Simulation summary

[rev-vdW-DF2] CH4* on the Si-terminated hexagonal MoSi2(10-11) surface: change in zero-point energy upon adsorption = 0.02 eV, adsorbate net charge from Bader charge analysis = -0.02 e, adsorption-induced work function shift Δφ for a surface area of 1.07 nm² per adsorbate = -0.04 eV, highest harmonic vibrational frequency of the adsorbate = 3053 cm-1